First-principles data

r²SCAN run on polar o-ZrO₂ with 6.25% of the cations replaced by Si, film orientation (111), biaxial strain -1%, one Zr₃₀Si₂O₆₄ SQS, switching path: uniform, polar ↔ spacer layer swap (remark: the same calculation in r2SCAN+rVV10 missed its lab check; real films switch at far lower fields) finished: homogeneous-switching coercive field from the path's steepest slope, forward = 8.1 MV/cm, theoretical intrinsic coercivity from the steepest slope of the polarization-reversal path, backward = 24.5 MV/cm
r²SCAN run on wurtzite-structure GaN with 16.7% of its cation sites occupied by Sc, ε = -1% (biaxial), (0001) film, Ga₄₀Sc₈N₄₈ SQS supercell, collective wurtzite-to-wurtzite inversion via the layered-hexagonal geometry (remark: the same calculation in r2SCAN+rVV10 missed its lab check; real films switch at far lower fields) finished: homogeneous-switching coercive field from the path's steepest slope, forward = 39.1 MV/cm, theoretical intrinsic coercivity from the steepest slope of the polarization-reversal path, backward = 39.3 MV/cm
r²SCAN+rVV10 run on Hf₀.₅Zr₀.₅O₂:(In,Ta) in the polar Pca2₁ phase, on 12.5% and 12.5% of cation sites respectively, unstressed, one Hf₁₂Zr₁₂In₄Ta₄O₆₄ SQS, uniform polarization inversion, SA-type oxygen displacement across the cation planes, Pbcm structure on the path (remark: this method missed its lab check; real films switch at far lower fields) finished: homogeneous-switching coercive field from the path's steepest slope, forward = 17.1 MV/cm, theoretical intrinsic coercivity from the steepest slope of the polarization-reversal path, backward = 15.5 MV/cm
DFT-LDA run on polar o-Hf₀.₅Zr₀.₅O₂ with 3.12% of the cations replaced by Ti, zero pressure, single Zr₁₆Hf₁₅TiO₆₄ SQS realization, uniform (no nucleation or domain walls) switching through the tetragonal phase (remark: the same calculation in r2SCAN+rVV10 missed its lab check; real films switch at far lower fields) finished: homogeneous-switching coercive field from the path's steepest slope, forward = 14.2 MV/cm, theoretical intrinsic coercivity from the steepest slope of the polarization-reversal path, backward = 13.9 MV/cm
r²SCAN run on wurtzite AlN with Zn on 12.5% of the cation sites and Ti on 12.5% of the cation sites, stress-free, one quasi-random Al36Zn6Ti6N48 cell, uniform polarization reversal through the layered hexagonal structure (remark: the same calculation in r2SCAN+rVV10 missed its lab check; real films switch at far lower fields) finished: homogeneous-switching coercive field from the path's steepest slope, forward = 22.4 MV/cm, theoretical intrinsic coercivity from the steepest slope of the polarization-reversal path, backward = 22.5 MV/cm
r²SCAN run on wurtzite-structure AlN with 33.3% of its cation sites occupied by Sc, ε = +2% (biaxial), (0001) film, Al₃₂Sc₁₆N₄₈ SQS supercell, collective wurtzite-to-wurtzite inversion via the layered-hexagonal geometry (remark: the same calculation in r2SCAN+rVV10 missed its lab check; real films switch at far lower fields) finished: homogeneous-switching coercive field from the path's steepest slope, forward = 14.6 MV/cm, theoretical intrinsic coercivity from the steepest slope of the polarization-reversal path, backward = 14.5 MV/cm
r²SCAN run on wurtzite Al₀.₇₅Sc₀.₂₅N with Mg on 6.25% of the cation sites and compensating vacancies on 2.08% of the N sites, stress-free, one Al₃₃Sc₁₂Mg₃N₄₇ SQS, homogeneous ferroelectric reversal along the path through the layered-hexagonal nonpolar reference (remark: the same calculation in r2SCAN+rVV10 missed its lab check; real films switch at far lower fields) finished: homogeneous-switching coercive field from the path's steepest slope, forward = 16.9 MV/cm, theoretical intrinsic coercivity from the steepest slope of the polarization-reversal path, backward = 13.6 MV/cm
GGA-PBEsol run on polar orthorhombic (Pca21) ZrO2 with Sc on 6.25% of the cation sites and Nb on 6.25% of the cation sites, stress-free, one quasi-random Zr28Sc2Nb2O64 cell, uniform polarization reversal with oxygen crossing the cation planes, through Pbcm (remark: the same calculation in r2SCAN+rVV10 missed its lab check; real films switch at far lower fields) finished: homogeneous-switching coercive field from the path's steepest slope, forward = 14.2 MV/cm, theoretical intrinsic coercivity from the steepest slope of the polarization-reversal path, backward = 14.1 MV/cm
DFT-LDA run on polar orthorhombic (Pca21) HfO2 with Y on 12.5% of the cation sites and F on 6.25% of the anion sites, stress-free, one quasi-random Hf28Y4O60F4 cell, uniform polarization reversal with oxygen crossing the cation planes, through Pbcm (remark: the same calculation in r2SCAN+rVV10 missed its lab check; real films switch at far lower fields) finished: homogeneous-switching coercive field from the path's steepest slope, forward = 20.4 MV/cm, theoretical intrinsic coercivity from the steepest slope of the polarization-reversal path, backward = 19.4 MV/cm
GGA-PBEsol run on Y- and F-doped o-ZrO₂ (Pca2₁), Y on 3.12% of cation sites and F on 1.56% of anion sites, zero stress, single Zr₃₁YO₆₃F SQS cell, homogeneous polarization switching with polar and spacer layers interchanged (remark: the same calculation in r2SCAN+rVV10 missed its lab check; real films switch at far lower fields) finished: homogeneous-switching coercive field from the path's steepest slope, forward = 10.5 MV/cm, theoretical intrinsic coercivity from the steepest slope of the polarization-reversal path, backward = 8.7 MV/cm
GGA-PBEsol run on polar o-ZrO₂ with 3.12% of the cations replaced by Te, unstressed, one Zr₃₁TeO₆₄ SQS, uniform polarization inversion, SA-type oxygen displacement across the cation planes, Pbcm structure on the path (remark: the same calculation in r2SCAN+rVV10 missed its lab check; real films switch at far lower fields) finished: homogeneous-switching coercive field from the path's steepest slope, forward = 15.0 MV/cm, theoretical intrinsic coercivity from the steepest slope of the polarization-reversal path, backward = 14.9 MV/cm
r²SCAN+rVV10 run on wurtzite GaN with 4.17% Mg and 2.08% Nb on the cation sublattice, stress-free, one Ga₄₅Mg₂NbN₄₈ SQS, homogeneous ferroelectric reversal along the path through the layered-hexagonal nonpolar reference (remark: this method missed its lab check; real films switch at far lower fields) finished: homogeneous-switching coercive field from the path's steepest slope, forward = 37.1 MV/cm, theoretical intrinsic coercivity from the steepest slope of the polarization-reversal path, backward = 37.2 MV/cm